Computed values

We ran DFT-PBEsol on Cs4TeSeS4 (Cm) and found that its minimum optical phonon frequency ω_min at the Γ point (imaginary modes negative) is 32.74 1/cm.
When MoNbSeTe3 (P3m1, no. 156) (-3% (0001) biaxial strain) is calculated with N12-SX, the net magnetic moment μ is 0.09 Bohr magnetons per atom.
When GaInMo2O6 (Pm, no. 6) is calculated with DFT (LDA) (remark: doubtful), the spin polarization around the Fermi energy is 10.85 %.
We ran DFT-PBEsol on GeSi3TiW (P4/mmm, no. 123) and found that its minimum optical phonon frequency ω_min at the Γ point (imaginary modes negative) is 81.12 1/cm, its ab-plane electron-phonon resistivity at 300 K is 17.14 μΩ·cm, its phonon-limited electrical resistivity ρc at 300 K is 26.91 μΩ·cm, its electron-phonon coupling constant λ is 0.346 and its conduction-electron mean free path at 300 K is 9.209 nm.
When BaNiP2V (I-4m2, no. 119) (-0.8% (110) biaxial strain) is calculated with SevenNet-0 (machine-learned potential) (remark: without LO-TO splitting), the highest phonon wavenumber at q = 0 (without LO–TO splitting) is 325 1/cm.
When LiRh2Sn (Fm-3m, no. 225) is calculated with DFT-HSE06, the calculated bandgap energy is 0.00 eV.
We ran PBEsol+D3(BJ) on B2Ba2MgO6 (C2/m, no. 12) (remark: doubtful: it includes the strain energy of another functional's geometry) and found that its formation energy from the elements is -2.96 eV atom⁻¹.
When CaMgSe2 (R-3m, no. 166) is calculated with DFT-r2SCAN, the a is 4.033 Å, the c is 19.77 Å, the density is 3.976 g/cc and the average nearest-neighbor distance is 2.815 Å.